- amorphous In-Zn mixed oxide with a molar In-to-Zn ratio of 1:2, O atom (bonded to 2 In and 1 Zn; to 3 In and 1 Zn without the defect; 2.79 Å from the defect) at an O vacancy (charge +2; the missing O was bonded to 2 In and 2 Zn; nearest metals Zn at 1.7 Å, In at 2.2 Å, In at 2.3 Å, Zn at 2.9 Å and Zn at 3.2 Å): LAK on r2SCAN geometries (remark: such values missed their lab check; a learned potential made the glass) ¹⁷O quadrupole coupling constant (C_Q) 2.40 MHz
- amorphous multicomponent oxide with In, Ga and Zn cations in a mole ratio of 2:3:1, O atom (bonded to 3 In and 1 Ga; 3.89 Å from the defect) at an O vacancy holding one H (charge +1; as H on metal; the missing O was bonded to 2 In and 2 Ga; nearest metals In at 2.1 Å, Ga at 2.2 Å, Ga at 2.4 Å, In at 2.5 Å and Zn at 2.9 Å): LAK on r2SCAN geometries (remark: such values missed their lab check; a learned potential made the glass; the sign means little, as η is near 1) ¹⁷O quadrupole coupling constant (C_Q) -2.40 MHz
- amorphous Ga-Zn mixed oxide with a molar Ga-to-Zn ratio of 1:1, O atom (bonded to 1 Ga and 3 Zn at 1.91 to 2.29 Å), quenched, defect-free, sample ID 3: r2SCAN meta-GGA (remark: such values missed their lab check; a learned potential made the glass) ¹⁷O quadrupole coupling constant (C_Q) 3.86 MHz, quadrupole asymmetry parameter η 0.46
- amorphous multicomponent oxide with In, Ga and Zn cations in a mole ratio of 5:1:6, O atom (bonded to 1 In, 1 Ga and 1 Zn; 2.76 Å from the defect) at an O vacancy holding two H (charge 0; as two H on metals; the missing O was bonded to 4 Zn; nearest metals Zn at 1.9 Å, Zn at 1.9 Å, Zn at 1.9 Å, Zn at 2.2 Å and Ga at 3.5 Å): LAK on r2SCAN geometries (remark: such values missed their lab check; a learned potential made the glass) ¹⁷O quadrupole coupling constant (C_Q) 3.87 MHz
- amorphous In-Zn mixed oxide with a molar In-to-Zn ratio of 1:3, O atom (bonded to 1 In and 3 Zn; 3.52 Å from the defect) at an O vacancy with one H 3.5 Å away (charge -1; as H on metal; the missing O was bonded to 1 In and 3 Zn; the metals nearest to the vacant site are Zn at 1.5 Å, Zn at 2.0 Å, Zn at 2.1 Å, In at 2.1 Å and In at 3.5 Å): LAK on r2SCAN geometries (remark: such values missed their lab check; a learned potential made the glass; it may ionize in a larger cell; metals trap two of the electrons, and in HSE06 such forms are almost never as stable as charge +1) ¹⁷O quadrupole coupling constant (C_Q) -1.16 MHz
- amorphous Ga-Zn mixed oxide with a molar Ga-to-Zn ratio of 2:1, O atom (bonded to 3 Ga; 3.17 Å from the defect) at interstitial H (charge -1; as a hydroxyl; nearest metals Ga at 2.4 Å, Zn at 2.4 Å, Zn at 2.5 Å, Ga at 3.0 Å and Ga at 3.4 Å): LAK on r2SCAN geometries (remark: such values missed their lab check; a learned potential made the glass; metals trap two of the electrons; includes a lasting rearrangement of the glass) ¹⁷O quadrupole coupling constant (C_Q) 4.71 MHz
- amorphous In-Ga mixed oxide with a molar In-to-Ga ratio of 3:1, O atom (bonded to 3 In and 1 Ga; 3.84 Å from the defect) at interstitial H (charge -1; as H on metal; nearest metals In at 1.8 Å, Ga at 2.1 Å, In at 2.7 Å, In at 2.9 Å and In at 3.3 Å): HSE06 on r2SCAN geometries (remark: such values missed their lab check; a learned potential made the glass; usually not the lowest form at this charge) ¹⁷O quadrupole coupling constant (C_Q) 4.63 MHz
- amorphous InGaZnO4 of low density (4.75 g/cm³), O atom (bonded to 1 In and 3 Zn; 2.50 Å from the defect) at an O vacancy holding one H (charge -1; as H on metal; the missing O was bonded to 3 In; nearest metals In at 1.7 Å, In at 1.7 Å, In at 2.2 Å, Zn at 3.1 Å and Zn at 3.3 Å): r2SCAN meta-GGA (remark: such values missed their lab check; a learned potential made the glass; it may ionize in a larger cell; metals trap two of the electrons, and in HSE06 such forms are almost never as stable as charge +1) ¹⁷O quadrupole coupling constant (C_Q) 2.55 MHz, quadrupole asymmetry parameter η 0.77
- amorphous In-Ga mixed oxide with a molar In-to-Ga ratio of 1:1, O atom (bonded to 2 In and 1 Ga; 3.10 Å from the defect) at an O vacancy holding two H (charge 0; as two H on metals; the missing O was bonded to 3 Ga; nearest metals Ga at 1.6 Å, Ga at 2.1 Å, Ga at 2.4 Å, In at 3.3 Å and Ga at 3.4 Å): HSE06 on r2SCAN geometries (remark: such values missed their lab check; a learned potential made the glass; includes a lasting rearrangement of the glass) ¹⁷O quadrupole coupling constant (C_Q) 5.38 MHz
- amorphous Ga-Zn oxide (Ga:Zn = 1:5), O atom (bonded to 1 Ga and 3 Zn; 2.89 Å from the defect) at interstitial H (charge -1; as H on metal; nearest metals Zn at 1.6 Å, Zn at 1.7 Å, Zn at 2.5 Å, Zn at 3.0 Å and Ga at 3.0 Å): HSE06 on r2SCAN geometries (remark: such values missed their lab check; a learned potential made the glass; usually not the lowest form at this charge; includes a lasting rearrangement of the glass) ¹⁷O quadrupole coupling constant (C_Q) 3.83 MHz
- amorphous multicomponent oxide with In, Ga and Zn cations in a mole ratio of 2:1:2, O atom (bonded to 1 In, 2 Ga and 1 Zn; 2.65 Å from the defect) at an O vacancy holding one H (charge +1; as H on metal; the missing O was bonded to 2 In and 1 Zn; nearest metals In at 2.1 Å, Zn at 2.5 Å, Zn at 2.6 Å, In at 2.7 Å and Zn at 3.2 Å): HSE06 on r2SCAN geometries (remark: such values missed their lab check; a learned potential made the glass) ¹⁷O quadrupole coupling constant (C_Q) 2.22 MHz
- amorphous Ga-Zn mixed oxide with a molar Ga-to-Zn ratio of 1:2, O atom (bonded to 1 Ga and 3 Zn; 2.53 Å from the defect) at interstitial H (charge -1; as H on metal; nearest metals Zn at 1.7 Å, Ga at 1.7 Å, Zn at 2.7 Å, Zn at 3.0 Å and Zn at 3.1 Å): r2SCAN meta-GGA (remark: such values missed their lab check; a learned potential made the glass; usually not the lowest form at this charge) ¹⁷O quadrupole coupling constant (C_Q) 1.94 MHz, quadrupole asymmetry parameter η 0.26